First-principles data

Task: estimate the DFT-HSE06 result for Al2La2I [P63/mmc] (r2SCAN structure) (remark: without dispersion, so weakly bound layers or chains may lie too far apart).
Answer: product ρλ of resistivity and mean free path (constant mean free path, along a) 22.0 ×10⁻¹⁶ Ω m², product ρλ of resistivity and mean free path (constant mean free path, along c) 159 ×10⁻¹⁶ Ω m² and product ρλ of resistivity and mean free path (constant mean free path, from the conductivity's mean over directions) 30.9 ×10⁻¹⁶ Ω m²

Task: estimate the DFT-HSE06 result for Cl occupying the oxygen site in amorphous 5:1:6 In-Ga-Zn oxide (Fermi level at the conduction band minimum, against ½Cl2 and ½O2) (remark: a learned potential made the glass; not checked against measurements; the sites that gave a value needn't be typical; some sites trap no further electrons; some of its traps are shallow in r2SCAN, and may ionise in a larger cell).
Answer: standard deviation over sites of the formation energy (charge -1) 0.66 eV